Simulation summary

At the HISS level, a substitutional Ag impurity at the Cd site (AgCd) in CdMg4S6Zn (P2/m) (substituted fraction x = 1/4) shows a computed largest energy gap near the Fermi level of 1.580 eV, a computed energy gap between occupied and unoccupied states of 0.928 eV, a total magnetization of the cell of 1 μB and a highest spin moment of any atom of 0.299 μB.
At the WC level, the (010) surface of AgSn2Bi (P21/m) (13.0 Å film) shows a vacuum work function of 4.2 eV.
According to r²SCAN+rVV10, a two-dimensional crystal of MnSe4Sn (C2/m) (layer count 2) has an energy of cleavage of 0.3 J/m2.
At the PBEsol level, In2TeS (Pmn21) shows an incompressibility of 30 GPa.
According to HSE06, Mg2Pb3SSe3Te (Imm2) has a median optical transition energy E_med of 3.541 eV.
At the PBEsol level, MgSrZn2 (R-3m) shows an E_form of -0.1 eV/atom.
At the vdW-DF2 level, the (001) facet of orthorhombic perovskite calcium zirconium trioxide (slab thickness = 8.3 Å) shows a computed band-gap energy of 3.7 eV.
At the PET-OMat-S+D3(BJ) (machine-learned potential) level, AsBiSr2Zn (Cmc2_1) shows an E_form of -0.8 eV/atom.
At the HSE06 level, the (110) facet of Se4Ta2Ti (C2/m) (slab thickness = 13.1 Å) (remark: doubtful) shows a computed band-gap energy of 0.4 eV.
At the MACE-MPA-0 (machine-learned potential) level, the (100) facet of CoPt5 (Cmmm) (slab thickness = 7.7 Å) shows a γ_surf of 2.1 J/m2.
At the PBEsol level, a thin film exposing the (001) face of AlNi2Pt6 (with a thickness of about 8 Å, orientation given in the ordered crystal's own axes) shows a vacuum work function of 5.4 eV.
According to r²SCAN+D3(BJ)-ATM, a neutral Ge vacancy (VGe) (10-fold site) in BaGe4Rh6 (P-6m2) (periodic cell with 33 atoms) has a N(E) within ~0.4 eV of E_F of 0.515 states/eV per atom.
According to LDA, GeTe3Ti (R-3) has a cell volume per atom of 26 Å³ per atom.
According to OFR2, AsCaP2 (P-1) has a cell volume per atom of 21 Å³ per atom.
At the r2SCAN level, the (100) facet of CeOsSi3 (I4mm) (slab thickness = 10.4 Å) shows a γ_surf of 1.6 J/m2.
According to SG4, Ge substituting for In (site 1 of 2) in In3Te4 (R-3m) (1 in 12) has a N(E) within ~0.4 eV of E_F of 0.253 states/eV per atom.